## Ba2CaTe3 in P-3m1, La on Ba's site
r2SCAN+rVV10 with HSE06 band edges results
unpaired electrons (charge +1): 0.00
unpaired electrons (charge 0): 1